First-principles data

compound	symmetry	functional	remark	heat of formation [eV atom⁻¹]
Hg1 Pb3 S3 Se1	Pmmm, No. 47	PET-MAD-S 1.6 (machine-learned potential)	-	-0.5
Ge2 Se3 Sn1	P21/m, No. 11	r2SCAN+rVV10	-	-0.3
CaMgYTaO6	F-43m	DFT-r2SCAN	-	-3.2
Cu1 Ni2 Ru3	P3m1, No. 156	TM	doubtful: it includes the strain energy of another functional's geometry	0.1
In2 O5 Pb3 Se1	P4/mmm, No. 123	DFT-r2SCAN	-	-1.3
Ag1 Bi2 Pd9	P4/mmm, No. 123	PET-MAD-S 1.6 (machine-learned potential)	-	-0.2
Ta2B	I4/mcm	DFT-HSE06	-	-0.6
Au1 Lu1 Pd4	F-43m, No. 216	DFT-PBEsol	-	-0.5
MgMn2Hg2Te5	Cm	DFT-r2SCAN	-	-0.5
Al10 Cu2 Mo1 W3	P4/mmm, No. 123	DFT-PBEsol	-	-0.2
Ag1 S2 Sm1	R-3m, No. 166	MACE-MPA-0 (machine-learned potential)	-	-1.3
Ba3 O9 Sc4	R-3, No. 148	vdW-DF-C09	doubtful: it includes the strain energy of another functional's geometry	-3.6